When the etch step (*N)SiF3 + COF2(g) → *N(COF) + SiF4(g) (COF2 breaking the last Si-N back bond; once the site has reacted with 2 HF) on amorphous Si3N4 surface with 4.3 F/nm² and 4.3 NH/nm² (Si site, reactant r(Si-F) = 1.57, 1.58, 1.58 Å and r(Si-N) = 1.67 Å, rupture of the 1.67 Å bond, A_cell = 1.16 nm²) is calculated with r2SCAN+rVV10 (remark: one patch of a glass that a learned potential made; one site of one small amorphous model; the surface is metastable, as it has a lower form), the Hirshfeld (stockholder) charge of the reacting silicon atom in the activated complex is 0.57 e, the Hirshfeld (stockholder) charge of the reacting carbon atom in the activated complex is 0.28 e and the Hirshfeld (stockholder) charge of the reacting fluorine atom in the activated complex is -0.06 e.